Calculated properties

InAl₂Sb₃ (Cc), at 300 K by r2SCAN+rVV10 -> lattice thermal conductivity along the a axis within a single 100 nm grain 4.9 W/(m K), lattice thermal conductivity along the b axis within a single 100 nm grain 4.1 W/(m K), intragrain lattice thermal conductivity along c for a grain size of 100 nm 4.8 W/(m K)